- C9H15BN8 (space group P-1): r²SCAN+rVV10 VB1–VB2 splitting 0.05 eV
- orthorhombic Sr3VN3 (space group Cmcm, no. 63): DFT (r2SCAN) VB1–VB2 splitting 0.00 eV
- Tl2Pt3SnS6 (space group P-3m1): DFT (r2SCAN) VB1–VB2 splitting 0.00 eV
- orthorhombic LiMg2AlS4 (space group Pmn21, no. 31): DFT (r2SCAN) VB1–VB2 splitting 0.00 eV
- α-As2Te3 (space group C2/m): r²SCAN+rVV10 VB1–VB2 splitting 0.19 eV
- rhombohedral Li2PbMgCl6 (space group R3, no. 146): DFT (r2SCAN) VB1–VB2 splitting 0.60 eV
- monoclinic Na3Li2SbO5 (space group C2/m, no. 12): DFT (r2SCAN) VB1–VB2 splitting 0.00 eV
- Y2TeO6 (space group P21/c): DFT (r2SCAN) VB1–VB2 splitting 0.00 eV
- tetragonal ordered Ba0.75Ca0.25F2 (space group I4/mmm, no. 139): DFT (r2SCAN) VB1–VB2 splitting 0.00 eV
- monoclinic TlCrO4F (space group C2/m, no. 12): DFT (r2SCAN) VB1–VB2 splitting 0.04 eV
- LaBi3Te6 (space group P21/m): r²SCAN+rVV10 VB1–VB2 splitting 0.18 eV
- orthorhombic Ba3Al2As4 (space group Pnma, no. 62): r²SCAN+rVV10 VB1–VB2 splitting 0.00 eV
- monoclinic C12H6O3 (space group C2/c, no. 15): r²SCAN+rVV10 VB1–VB2 splitting 0.05 eV
- monoclinic Lu2NCl3 (space group C2/m, no. 12): r²SCAN+rVV10 VB1–VB2 splitting 0.51 eV
- triclinic C17H15N3OS (space group P-1, no. 2): r²SCAN+rVV10 VB1–VB2 splitting 0.00 eV
- BaAg2GeSeS3 (space group P1): r²SCAN+rVV10 VB1–VB2 splitting 1.56 eV
- rhombohedral Sr4N2HBr (space group R-3m, no. 166): DFT (r2SCAN) VB1–VB2 splitting 0.00 eV
- monoclinic BaAuH2 (space group P21/c, no. 14): DFT (r2SCAN) VB1–VB2 splitting 0.51 eV
- monoclinic NaLiTl2I4 (space group P2/m, no. 10): r²SCAN+rVV10 VB1–VB2 splitting 0.76 eV
- cubic CaGeF6 (space group Fm-3m, no. 225): DFT (r2SCAN) VB1–VB2 splitting 0.00 eV
- C19H12ClF3O3 (space group P-1): r²SCAN+rVV10 VB1–VB2 splitting 0.19 eV
- monoclinic Cs3TbBi2Te6 (space group C2/m, no. 12): r²SCAN+rVV10 VB1–VB2 splitting 0.01 eV
- triclinic C19H11N3 (space group P-1, no. 2): r²SCAN+rVV10 VB1–VB2 splitting 0.26 eV
- triclinic yttrium pyrogermanate (Y2Ge2O7) (space group P-1, no. 2): DFT (r2SCAN) VB1–VB2 splitting 0.03 eV